Calculated properties

O vacancy with added S near the amorphous ZrO2/amorphous Al2O3 interface, 0.1 Å into the a-Al2O3 from interface 1; HSE (remark: one site in one model; shallow levels aren't counted; the passivant doesn't stay bonded at the defect; includes a wider rearrangement of the stack; a more oxidized form may be more stable); stable charge state q at EF = EV (amorphous ZrO2): 6 e; stable charge state with the Fermi level at the conduction band minimum of a-ZrO2: 0.00 e